Sc₂ZrS₃ (P6₃/mmc, #194), neutral interstitial S (Sᵢ), supercell of 36 atoms; PBEsol; D(E) averaged from about 0.4 eV below to about 0.4 eV above EF 0.485 states/eV per atom
Zr₂GaC (R3m, #160), (112̄0) face, film 9.9 angstroms in thickness; HSE06 (remark: doubtful: it includes the strain energy of another functional's geometry); γ_surf 2.02 J/m2
NaCuClI (P3m1), neutral Na interstitial, 36-atom cell, from the pure elements; SevenNet-0 (machine-learned potential); ΔEf -1.06 eV
Sr₆N₂BiSb (Fm3̄m, #225), neutral vacant Sr site (Vac_Sr), relative to the pure elements, supercell of 30 atoms; r2SCAN; ΔEf 3.59 eV
SrAgBi (P4/nmm), (001) surface, 15.0 Å film; r2SCAN; calculated electronic band gap 0.00 eV
AgAuIn₂Te₈ (P1̄, #2); PBEsol; calculated electronic band gap 0.00 eV
Pt₂Zn₃Sn₂ (P6₃/mmc, #194), In at the Zn position (In_Zn) (9-fold site), 1/18 substitution; PET-OMat-S (machine-learned potential); ΔE_sub 0.50 eV
WMo₂S₅Te (P3m1, #156), neutral W antisite on the S site (W_S) (site 1 of 5), supercell of 63 atoms; HSE06; calculated widest band gap in the vicinity of the Fermi level 0.660 eV; calculated energy separation between the highest filled and lowest empty states 0.137 eV
SrLa₂P (Cm, #8), neutral vacant P site (Vac_P), supercell of 36 atoms; HSE06; D(E) averaged from about 0.4 eV below to about 0.4 eV above EF 1.069 states/eV per atom
FeTi₂Si₂ (P4/mbm, #127), (100) face, film 6.0 angstroms in thickness; PBEsol (remark: doubtful: the cells may be in different spin or electronic states, so their differences needn't come from the stated change); γ_surf 2.62 J/m2
V3S4 (P63/m), Bi substituting for V, 1 in 12; PBEsol; D(E) averaged from about 0.4 eV below to about 0.4 eV above EF 0.571 states/eV per atom
ordered Ba₂.₅Sr₀.₅Mg₂ (P4/mmm, #123), Y at the Ba position (Y_Ba) (4-fold site), 1/20 substitution; r2SCAN+D3(BJ); D(E) averaged from about 0.4 eV below to about 0.4 eV above EF 1.009 states/eV per atom
IrAg₂CuAl₄ (P3m1, #156), neutral Ag antisite on the Al site (Ag_Al) (next to 3 Ir), relative to the pure elements, supercell of 32 atoms; SevenNet-0 (machine-learned potential); ΔEf 1.59 eV
AgHgSI (P2₁2₁2₁, #19), (010) face, film 3.8 angstroms in thickness; GW (G0W0@PBE); calculated electronic band gap 4.20 eV
ordered InP₀.₄As₀.₆ (C2, #5), (100) face, film 4.7 angstroms in thickness; HSE06; mean nearest-neighbour (NN) spacing 2.578 Å; z_max − z_min of the slab's atomic positions 5.378 Å; min. internuclear distance 2.339 Å
Pt₂Si (I4/mmm, #139); vdW-DF3-opt2 (remark: doubtful); D(E) averaged from about 0.4 eV below to about 0.4 eV above EF 0.272 states/eV per atom
Au2Zn2In (P4/mbm), (100) surface, 11.7 Å film; PBEsol; work function Φ 4.61 eV
Nb₄AlC₂P (P6̄m2, #187), neutral Al antisite on the Nb site (Al_Nb) (site 1 of 2), supercell of 32 atoms; r2SCAN; D(E) averaged from about 0.4 eV below to about 0.4 eV above EF 0.369 states/eV per atom
W₂Mo₂S₇Te (Pm, #6), Br at the Te position (Br_Te), 1/4 substitution; r2SCAN+D3(BJ); lattice parameter a 5.534 Å; lattice constant b 3.207 Å; c-axis lattice parameter 12.68 Å; mean distance between the dopant and its 3 nearest neighbours 2.619 Å; per-atom volume change ΔV/V0 -0.963 %
Nb3N (Pnma), (100) surface, 13.7 Å film; r2SCAN; work function Φ 3.61 eV
TiIrCuAl (F4̄3m, #216), neutral Cu antisite on the Al site (Cu_Al), supercell of 32 atoms; r2SCAN+SOC; D(E) averaged from about 0.4 eV below to about 0.4 eV above EF 0.636 states/eV per atom
Fe4Pt4Ni (I4/mmm), (100) surface, 16.1 Å film; EAM (force field); γ_surf 2.93 J/m2
NiAgZn4 (C2/m); PBEsol; bulk modulus B 120 GPa
TiSi₂C₃ (Cm, #8), neutral vacant Si site (Vac_Si) (site 2 of 4), supercell of 48 atoms; r2SCAN-L; calculated widest band gap in the vicinity of the Fermi level 0.436 eV; calculated energy separation between the highest filled and lowest empty states 0.436 eV
Nb₆Mn₇ (R3̄m, #166), (101̄1) face, film 4.1 angstroms in thickness; BEEF-vdW (remark: doubtful: it includes the strain energy of another functional's geometry); γ_surf 2.96 J/m2
RbGaSbH (P3m1), (11-20) surface, 10.9 Å film; HISS; calculated electronic band gap 2.11 eV
La2Y3 (R-3m), (11-20) surface, 3.6 Å film; PET-OMAD-S (machine-learned potential) (remark: doubtful: the cells may differ in a second way, such as a distortion that only some of them made, so their differences needn't come from the stated change); γ_surf 0.97 J/m2
Zr₄VN₄ (I4/m, #87); PET-OMat-S (machine-learned potential); bulk modulus B 174 GPa
Hg₂Zn₅S₄Se₃ (Cm, #8), neutral vacant S site (Vac_S) (site 2 of 4), supercell of 42 atoms; HSE06; calculated widest band gap in the vicinity of the Fermi level 0.834 eV; calculated energy separation between the highest filled and lowest empty states 0.834 eV
Sc5Ge3 (Fmmm), neutral Sc vacancy (11-fold site), 32-atom cell, Ge-rich; r2SCAN+D3(BJ)-ATM; ΔEf 0.89 eV
CsRbK₂Cl₄ (P2/m, #10), neutral vacant Rb site (Vac_Rb), supercell of 32 atoms; DD-RSH-CAM (remark: doubtful: the run may have ended in a false, metastable or unconverged electronic or spin state); calculated widest band gap in the vicinity of the Fermi level 7.165 eV; calculated energy separation between the highest filled and lowest empty states 0.000 eV
Ir₄Cu (I4/m, #87), Ag at the Ir position (Ag_Ir), 25% Ag-doped; rMS-RPBEl; D(E) averaged from about 0.4 eV below to about 0.4 eV above EF 0.988 states/eV per atom